DFT results

SrMgPt2Ga4 in Amm2 / HSE06 / calculated band gap 0.00 eV
hexagonal BaAgSb in P6₃/mmc, hexagonal / PBE0 (remark: doubtful: the step to a band edge, which was taken from another method's bands, may not hold here) / calculated smallest direct gap 1.790 eV
tetragonal MoPdNi₂Ge₂ in P4mm, tetragonal / SevenNet-0 (machine-learned potential) / energy of formation -0.33 eV per atom
cubic lithium phosphide in Pm3̄n, cubic / PBEsol (remark: doubtful) / mean electronic relative permittivity 8.487 / long-wavelength refractive index (mean over directions) 2.913